First-principles data

Within PBEsol, In2MoNaF6 [Fm-3m] is found to have a net magnetization of 0.3 μ_B/atom.
VSnO4 [I41md] (spins up-up-down-down) was studied in PBEsol, where its net magnetization equals 0.0 μ_B/atom.
molysite (FeCl3) [R-3] was studied in LDA (remark: not the ground state), where its net magnetization equals 1.2 μ_B/atom.
InPd6V [P4/mmm] (at a pressure of 10 GPa) was studied in r2SCAN, where its net magnetization equals 0.1 μ_B/atom.
Within PBEsol, Pd9Re2Zr [P4/mmm] is found to have a net magnetization of 0.4 μ_B/atom.
C4H8CuN2O4 [P2_1/c] was studied in MN15, where its net magnetization equals 0.1 μ_B/atom.
Within rev-vdW-DF2, 1T-vanadium(IV) telluride [P-3m1] (uniaxial [0001] strain of +1%, laterally clamped) is found to have a net magnetization of 0.3 μ_B/atom.
Within HSE06, CrCa3N3 [Cmcm] is found to have a net magnetization of 0.1 μ_B/atom.